Computed values

At the RPBE on r2SCAN geometries level, dissolved Ni in CoSi2 [Fm-3m] (rich limits set by the pure elements or spontaneous vacancies, ignoring other compounds) (remark: the same calculation in r2SCAN missed its lab check; this route is in doubt) shows an activation energy for Co-vacancy-mediated diffusion at equilibrium under Co-rich conditions, referenced to the most stable site of 5.09 eV, an activation energy for Si-vacancy-mediated diffusion at equilibrium under Co-rich conditions, referenced to the most stable site of 3.69 eV, an activation energy for Co-vacancy-mediated diffusion at equilibrium under Si-rich conditions, referenced to the most stable site of 3.22 eV and an activation energy for Si-vacancy-mediated diffusion at equilibrium under Si-rich conditions, referenced to the most stable site of 5.54 eV.